Calculated properties

At the HSE06-D3(BJ)//r2SCAN+rVV10 level, the reaction H2O(g) → OH* + H* (dissociative adsorption; OH goes to the Al rest atom and H to the Al adatom) at an adatom and the nearest rest atom (bare Al and bare Al) on clean AlN(0001)-2×2 with Al adatoms (1.00 nm² cell) (remark: not checked against measurements) shows an adsorption energy before reaction (negative if bound) of -1.83 eV and a reaction energy (from the separated reactants to the product) of -2.65 eV. According to HSE06-D3(BJ)//r2SCAN+rVV10, the etch step F2(g) → F (on a further H) + F (on a further N), with the surface's N-H parted, which frees HF (the first reaction of F2 near the Si-N back bond of (*N)SiF3; once the site has reacted with 2 HF) on a-Si3N4 (4.3 F nm⁻², 4.3 NH nm⁻²) (at a site with one Si that starts bonded to F at 1.57, F at 1.58, F at 1.58 and N at 1.67 Å, 1.16 nm² cell) (remark: not checked against measurements; one patch of a glass that a learned potential made; one site of one small amorphous model; the surface is metastable, as it has a lower form) has an adsorption energy before reaction (negative if bound) of -0.04 eV. At the HSE06-D3(BJ)//r2SCAN+rVV10 level, the etch step (*Si)(*SiH)2SiH + HBr(g) → (*SiH)2SiHBr + *SiH (HBr breaking the Si-Si back bond) on Si(110), with one H on each top Si atom (1.25 nm² cell) (remark: not checked against measurements) shows an adsorption energy before reaction (negative if bound) of -0.20 eV and a reaction energy (from the separated reactants to the product) of -0.42 eV. According to RPBE//r2SCAN+rVV10, the etch step (*O)3SiF + MeOH(g) → (*O)2SiF(OCH3) + *OH (MeOH breaking the Si-O back bond) on hydroxylated (101) face of α-cristobalite (SiO2) bearing 4.9 Q³ silanols per nm² (1.63 nm² cell) (remark: not checked against measurements) has an adsorption energy before reaction (negative if bound) of -0.35 eV, a reaction energy (from the separated reactants to the product) of 1.31 eV and a reaction energy (from the separated reactants to the product, at the best site found) of 0.45 eV. According to RPBE//r2SCAN+rVV10, the reaction O-H* + SiMe3Cl → O-SiMe3* + HCl (first ligand exchange) on α-phase Al2O3(0001) surface after hydroxylation, with an areal density of bridging OH of 15.3 nm⁻² (1.37 nm² cell) (remark: not checked against measurements) has an adsorption energy before reaction (negative if bound) of 0.18 eV, a reaction energy (from the separated reactants to the separated products) of 1.26 eV and a reaction energy (from the separated reactants to the separated products, at the best site found) of 1.14 eV. According to HSE06-D3(BJ)//r2SCAN+rVV10, the reaction SiCl2(g) + Cl* → SiCl3* (insertion in a surface bond) at a surface Ge atom on chlorine-passivated germanium (001) surface with 2×1 periodicity (2.56 nm² cell) (remark: not checked against measurements) has an adsorption energy before reaction (negative if bound) of -0.38 eV and a reaction energy (from the separated reactants to the product) of -2.29 eV. According to rev-vdW-DF2//r2SCAN+rVV10, the reaction C-H* + MoO2Cl2 → C-MoO2Cl* + HCl (ligand exchange on a hydrogen-ended surface) on diamond(111), with one H on each top C atom (0.88 nm² cell) (remark: not checked against measurements) has an adsorption energy before reaction (negative if bound) of -0.34 eV, a reaction energy (from the separated reactants to the separated products) of 1.70 eV, a reaction energy (from the separated reactants to the adsorbed products, before desorption) of 1.41 eV and a desorption energy of the gaseous product of 0.28 eV. According to ωB97M-V//r2SCAN+rVV10, the reaction NH3(g) → NH2* + H* (dissociative adsorption; NH2 goes to the Ga atom and H to the N atom) at two top atoms that surface each other across a trough (bare Ga and bare N) on clean GaN(10-10) (1.32 nm² cell) (remark: not checked against measurements) has an adsorption energy before reaction (negative if bound) of -1.62 eV and a reaction energy (from the separated reactants to the product) of -1.71 eV.